Simulation summary

* CaSn2Bi2 [Cmcm, #63], (001) slab, film thickness 6.9 Å: PBEsol work function 3.77 eV
* CaSb2F12 [C2], neutral O interstitial, 45-atom cell: r2SCAN+D3(BJ) theoretical widest gap near the Fermi level 4.455 eV, theoretical gap between filled and empty levels 4.455 eV
* HgTl [Pm-3m, #221], (110) slab, film thickness 13.3 Å: optB86b-vdW (remark: doubtful: it includes the strain energy of another functional's geometry) surface energy 0.40 J/m2
* BeZnSi2P4 [Ama2, #40]: PBEsol density of states within about 0.4 eV of the Fermi level 0.080 states/eV per atom